Computed values

Cu(100) (clean surface), reaction MoCl5 → MoCl4* + Cl* at a full inhibitor layer of butanethiol (bound by BuSH → C4H9S* + ½ H2; 5.9 per nm²), surface cell area 1.01 nm² by rev-vdW-DF2//r2SCAN+rVV10 (remark: not checked against measurements; an unconfirmed saddle) => ETS relative to the separated reactants 1.10 eV, ΔE‡ shift of the TS level by the inhibitor (inhibited − uninhibited, best site on each) 4.06 eV
aminated (001) surface of monoclinic HfO2 with bridging NH2 and OH densities of 3.8 and 3.8 nm⁻², respectively, reaction O-H* + MoO2Cl2 → O-MoO2Cl* + HCl, surface cell area 1.06 nm², p = 10 Pa by transition-state theory on rev-vdW-DF2//r2SCAN+rVV10 (remark: this method missed its lab check on sticking probabilities; a lower path may exist; the products lie above the transition state; the saddle may be that of another motion; the slab has a lower form; with estimated vibrations) => decadic logarithm of the rate coefficient in s⁻¹ for reaction out of the adsorbed state at 250 °C 3.6
Ru(0001) (clean surface), reaction Al(iBu)3 → Al(iBu)2* + iBu* (Al(iBu)3 = triisobutylaluminium) at a full inhibitor layer of (dimethylamino)trimethylsilane (bound by SiMe3(NMe2) → SiC5H14N* + ½ H2; 1.9 per nm²), less one molecule per cell,, surface cell area 1.57 nm², p = 10 Pa by transition-state theory on optB88-vdW//r2SCAN+rVV10 (remark: not checked against measurements; from a constrained structure, not a true saddle; with estimated vibrations) => log10 of the site-normalised net rate (s⁻¹) at 150 °C, parallel reactions not considered 2.9, log10 of the site-normalised net rate (s⁻¹) at 250 °C, parallel reactions not considered 2.3, log10 of the site-normalised net rate (s⁻¹) at 350 °C, parallel reactions not considered 1.9
W(110) (clean surface), reaction Mo(cht)(CO)3 → C10H7MoO3* + H* (by C-H scission; Mo(cht)(CO)3 = tricarbonyl(cycloheptatriene)molybdenum) at a full inhibitor layer of butanal (bound by butanal → C4H7O* + ½ H2; 4.0 per nm²), surface cell area 1.48 nm², p = 10 Pa by transition-state theory on r2SCAN+rVV10 (remark: not checked against measurements; a product has no bond to the surface, and might desorb; with estimated vibrations) => log10 of the site-normalised net rate (s⁻¹) at 150 °C, parallel reactions not considered -27.9, log10 of the site-normalised net rate (s⁻¹) at 250 °C, parallel reactions not considered -23.5, log10 of the site-normalised net rate (s⁻¹) at 350 °C, parallel reactions not considered -20.4
clean TiN(100), reaction MoCl5 → MoCl4* + Cl* at a full inhibitor layer of 1,2-ethanedithiol (bound by ethanedithiol → C2H5S2* + ½ H2; 3.4 per nm²), surface cell area 1.78 nm² by rev-vdW-DF2//r2SCAN+rVV10 (remark: not checked against measurements; other bonds change too; the inhibitors move aside, over an unknown barrier; the reference layer relaxed to a lower form; the top may be a constrained point on the way into the layer) => ETS relative to the separated reactants -1.04 eV, ΔE‡ shift of the TS level by the inhibitor (inhibited − uninhibited, best site on each) 3.78 eV
OH-terminated α-cristobalite SiO2(101) (single silanols, 4.9 OH/nm²), tricarbonyl(trimethylenemethane)ruthenium adsorbed, surface cell area 1.63 nm², p = 10 Pa by transition-state theory on rev-vdW-DF2//r2SCAN+rVV10 (remark: not checked against measurements) => common logarithm of the fraction of sites occupied by the intact molecule at equilibrium at 250 °C, disregarding reactions -8.9